tetragonal Ag2MgSiTe4 in No. 121 by DFT-HSE06 => theoretical least direct gap 1.43 eV, theoretical band gap with spin-orbit coupling 1.21 eV, density 5.15 g/cm³, energy above competing phases 7 meV/atom
trigonal CaMg2P2 in No. 164 by r2SCAN+rVV10 => volume 21.3 Å³ per atom
LaCoSb2 in P4/nmm, (101) surface by r2SCAN+rVV10 => work function 4.33 eV
triclinic arsenic pentaselenide in No. 2 by DFT-HSE06 => theoretical least direct gap 2.32 eV, theoretical band gap with spin-orbit coupling 2.17 eV